the reaction (EtCp)* → cyclo[C(CHCH3)CHCHCHCH]* + H* on Rh(100) / optB88-vdW//rev-vdW-DF2 (remark: the same calculation in rev-vdW-DF2 missed its lab check) / energy barrier for the surface reaction from the adsorbed initial state: 0.30 eV
HF/SnO₂(110) (rutile, 3.1 molecules nm⁻² adsorbed on the clean surface), removal of one surface atom as H2O(g), A = 1.29 nm² per surface cell / r²SCAN+rVV10 (remark: not checked against measurements; an upper bound; sensitive to the slab's thickness) / ΔE_rem (minimum over sites found, any ligands supplied by the surface): 3.74 eV
wurtzite ZnO(101̄0) bearing 11.9 F per nm² after fluorination, C atom (in C2H6Al; bonded to 3 H and Al) of reacted AlMe2Cl (split into C2H6Al (on F, O and Zn) and Cl (on Zn)), 0.75 nm⁻² coverage / r²SCAN+rVV10 (remark: the surface is metastable, as it has a lower form; other products may be lower) / d(C–H): 1.09 angstrom / d(C–Al): 1.93 angstrom / height relative to the topmost heavy atom of the surface before adsorption: 1.7 angstrom
am-Ga₂O₃, Ga atom (with a share of the trapped electrons; neighbours O at 1.91, 1.93 and 2.02 Å; nearest metal Ga at 2.40 Å; 1.63 Å from the defect) at an O vacancy holding one H (charge -1; as H on metal; the missing O was bonded to 3 Ga; nearest metals Ga at 1.6 Å, Ga at 1.9 Å, Ga at 2.1 Å, Ga at 3.2 Å and Ga at 3.4 Å) / r²SCAN (remark: not checked against measurements; a learned potential made the glass; metals trap two of the electrons; without the cell's charged background, about 0.2 eV higher per unit of positive charge; with the core hole its sign may differ) / Ga 1s BE shift (initial state only) vs. mean Ga BE of the defect-free film: 0.06 eV / initial-state ΔBE(Ga 1s) vs. the same atom without the defect: 0.10 eV
7-cation-layer free-standing (100) slab of NaCl-type MgO (Fm-3m), unpassivated slab, 3×3 in-plane supercell, 1 Zn in place of Mg per 79 Å², dopants in the outermost cation plane / r²SCAN+rVV10 (remark: not checked against measurements) / dopant-induced mean bond-vector change of cation layer 1 (layers counted from the face near the dopants): 0.01 angstrom / dopant-induced mean bond-vector change of cation layer 2 (layers counted from the face near the dopants): 0.01 angstrom / dopant-induced mean bond-vector change of cation layer 3 (layers counted from the face near the dopants): 0.00 angstrom / dopant-induced mean bond-vector change of cation layer 4 (layers counted from the face near the dopants): 0.00 angstrom / dopant-induced mean bond-vector change of cation layer 5 (layers counted from the face near the dopants): 0.00 angstrom / dopant-induced mean bond-vector change of cation layer 6 (layers counted from the face near the dopants): 0.00 angstrom
amorphous In-Ga-Zn oxide (In:Ga:Zn = 2:3:1), In atom (bonded to 5 O at 2.03 to 2.38 Å), defect-free, quenched sample 4 / r²SCAN (remark: such values missed their lab check, which had only other elements; a learned potential made the glass) / ¹¹⁵In quadrupole coupling C_Q (eQV_zz/h): -302 MHz / EFG tensor asymmetry: 0.85
gas-phase abstraction Ru(chd)(CO)3 + O → Ru(cyclo[CH2CHCHCHCHCH])(CO)3 + OH, chd: 1,3-cyclohexadiene / ωB97X-D3(BJ) / reacting C-H bond length in reactant 1: 1.10 angstrom / Mayer bond order (MBO) of the reactive C–H bond in the first reactant: 0.94 / atomic charge of Ru in the first reactant from Hirshfeld population analysis: 0.28 e / C Hirshfeld charge (reaction site, first reactant): -0.08 e
β-Si3N4(0001) with 6.0 NH2 and 6.0 NH per nm², etch step (*N)2(*NH)Si(CH3) + HCl(g) → (*N)2(*NH)SiCl + CH4(g) (HCl replacing CH3), 1.50 nm² cell / transition-state theory on r²SCAN+rVV10 (remark: this method missed its lab check on barriers; a higher saddle may lie on the way; the saddle may be that of another motion) / log₁₀ of the barrier-crossing rate (s⁻¹ per free site) from the gas phase at 250 °C and 1 Torr: -6.2 / log₁₀ of the barrier-crossing rate (s⁻¹ per free site) from the gas phase at 600 °C and 1 Torr: -2.1
the first transition state in the aqueous cleavage of the Si-Si bond of SiHF-Si on an edge of a ten-atom cage cut from silicon and capped with H, as on a (100) face (a cluster model of silicon) by water (helped by NH3), 3 further explicit waters, etchant at 1 mol/L, associative path; at this point: Si-O forms and H transfer / B3LYP-D4/C-PCM / Si(central)–Si(leaving) bond length: 2.354 angstrom / magnitude of the unstable-mode frequency: 833 cm⁻¹ / interatomic distance r(Si-O) for the developing bond: 1.988 angstrom / angle between the forming bond and the leaving-group bond: 91 °
4H-silicon carbide, Hᵢ-Ga(Si) pair, 4H polytype, charge -1, spin 1/2, on the quasi-cubic site of Si, about Cs symmetry, nucleus: Si with 4 C at 1.88 to 1.89 Å, 3.97 Å from the atom with the most spin / HSE (remark: this charge is never the stable one; the isotropic part lacks core polarization) / smallest-magnitude principal value of the ²⁹Si hyperfine tensor: -26.0 MHz / ²⁹Si hyperfine parameter A_2 (principal values ordered by magnitude): -26.2 MHz / ²⁹Si principal hyperfine coupling constant of largest magnitude: -35.7 MHz
clean alpha-Al₂O₃ (0001), ordered monolayer of the phosphonic acid C7H9O3P (R-PO(OH)2 → RPO3H* + H*, R = benzyl, H* on a surface anion), grafting density 5.11 molecules/nm², 2 per simulation cell / BEEF-vdW on rev-vdW-DF2 geometries (remark: this kind of calculation missed its lab check; such changes were mostly too negative; protons moved, so the layer isn't quite the equation's product; the molecules pull a cation off the surface, and may etch it) / Φ_coated − Φ_uncoated (step in E_vac at zero band bending): -0.66 eV
monoclinic zirconia (P2₁/c), Sr(Zr)-Ge(Zr) pair, charge -1, spin 1/2, about C1 symmetry, nucleus: O with 3 Zr at 2.05 to 2.18 Å, 2.72 Å from the atom with the most spin / r²SCAN on HSE06 geometries (remark: this charge is never the stable one; in a test radical the isotropic part was over 25% off the all-electron value) / isotropic ¹⁷O HFCC: -3.56 MHz / ¹⁷O anisotropic hfi parameter (A∥ − a)/2: -3.20 MHz
hexagonal gallium nitride, V(Ga)-S(N) pair, spin-polarized, total moment 1 μB at charge state -1 and 0 μB at charge state -2 / HSE / trap level E_t − E_v (-/2-): 1.88 eV / trap depth E_c − E_t (-/2-): 1.33 eV
reactant complex (RC) of the protolysis WO(NH₂)₂F₂(g) + NH₃(g) → WO(NH₂)₃F(g) + HF(g), multiplicity = 1 / ωB97X-D3(BJ) / r_H–F (bond formed during the reaction): 2.38 angstrom / H–F Mayer BO (bond made in the reaction): 0.00
α-quartz SiO₂(0001) carrying 9.7 F/nm², where 2.1 O/nm² were each replaced by 2 F, reaction O(surface) + 2 HF(g) → 2 F(surface) + H2O(g), A = 1.44 nm² per surface cell / r²SCAN+rVV10 (remark: not checked against measurements) / cumulative average reaction energy up to this coverage, starting from zero: -0.82 eV / mean reaction energy between 1.4 nm⁻² and this coverage: -0.85 eV
ditantalum nitride (Ta₂N) (P3̄1m), point defect Cᵢ, another low site, C next to 6 Ta, host N displaced off the lattice sites, 2.14 Å from the nearest ideal Ta site / r²SCAN / lowest of the three local vibrational mode energies of C (host atoms fixed): 82 meV / C vibrational energy ħω (middle of three modes, frozen host lattice): 84 meV / highest vibrational mode energy ħω of C (host atoms fixed): 84 meV
amorphous oxide with a metal composition of In:Ga:Zn = 2:1:2, O atom (bonded to 1 In and 3 Zn; 3.30 Å from the defect) at interstitial H (charge -1; as a hydroxyl; nearest metals Zn at 2.6 Å, In at 2.6 Å, In at 2.9 Å, In at 2.9 Å and In at 3.0 Å) / LAK on r²SCAN geometries (remark: such values missed their lab check; a learned potential made the glass; it may ionize in a larger cell; metals trap two of the electrons, and in HSE06 such forms are almost never as stable as charge +1) / C_Q(¹⁷O): 1.41 MHz
zinc-blende gallium phosphide (F4̄3m), point defect Au(Ga), charge +1, spin 3/2, about Td symmetry, nucleus: P with 3 Ga at 2.36 to 2.37 Å and 1 Au at 2.42 Å, 2.42 Å from the atom with the most spin, mean of 4 alike / HSE (remark: the ground state is unsure; the isotropic part lacks core polarization) / isotropic hfcc a(³¹P): 44.6 MHz / axial hyperfine parameter b of phosphorus-31 (with A∥ = a + 2b): 33.6 MHz
inward diffusion of F at the Cu(111) surface, the most weakly bound atom of an adsorbed layer of 5.9 F atoms/nm² (3 per cell), with the others left on the surface, from its most stable site up to 2.15 Å deep to that 2.15 to 4.3 Å deep / r²SCAN+rVV10 on rescaled rev-vdW-DF2 geometries (remark: not checked against measurements; a host atom moved far off its site; metastable, as a structure with another adatom moved lies lower; the saddle leads to a state with a displaced host atom; not the effective barrier, as the route passes a lower minimum that would trap the atom) / saddle-point energy relative to the initial site, ZPE not included: 0.61 eV
polar orthorhombic (Pca21) HfO2 with Y on 12.5% of the cation sites and compensating vacancies on 3.12% of the O sites, (111) film at +2% biaxial strain, one quasi-random Hf28Y4O62 cell, uniform polarization reversal through the tetragonal structure / HSE06 on r²SCAN+rVV10 geometries (remark: not checked against measurements) / ferroelectric switching energy barrier: 33.1 meV per formula unit
Si_2O≡Si• dangling bond with added OH, near the HfSiO₄/Si(001) interface, interface 1 (HfSiO₄ on the upper Si(001) face), 0.7 Å into the Si / HSE (remark: one site in one model) / net spin moment, q = 0: 0.00 μB
ordered Hf₀.₅Zr₀.₅O₂ (Cmmm), point defect Sr(Zr) / DD-RSH-CAM / nearest-neighbour Sr–O distance, charge state -2: 2.32 angstrom / displacement of Sr from the lattice site in charge state -2: 0.00 angstrom
Cl_ad on the Al-terminated Al₃Ta(110) slab already carrying 4.3 I adatoms per nm², lateral cell area: 1.4 nm² / rev-vdW-DF2 (remark: this method missed its lab check on clean surfaces) / ΔE_ads (negative for stable adsorption): -3.25 eV / change in E_ads with respect to the pristine surface (positive = less strongly bound): 0.65 eV
an O vacancy near the interface of Al2O3 on GaN(0001), 2.7 Å into the amorphous Al2O3 from interface 1, the Ga face, (0001), of GaN against Al2O3 / HISS (remark: one site in one model; includes a wider rearrangement of the stack; a nearby site is lower; a lower state of another sort isn't counted; a lower structure may be missing; the same calculation in HSE06 missed its lab check) / ε(+2/0) − E_VBM, GaN: 4.04 eV